DFT results

According to rev-vdW-DF2, the surface reaction CO(ads) → C(ads) + O(ads) on Ru(10-15) with CO preadsorbed at a coverage of 8.9 nm⁻² (slab cell with a surface area of 1.35 nm²) (remark: this method missed its lab check on clean surfaces' barriers; the layer rearranges into a higher form than its reference, and a lower one may exist; the search may have missed a lower arrangement of the layer) has an ETS − EIS, with the adsorbed reactant as initial state of 1.13 eV, an activation barrier for the back reaction starting from separately adsorbed products of 0.93 eV and a transition-state destabilisation relative to the clean surface, both energies referenced to the gas (positive = less stable) of 0.64 eV.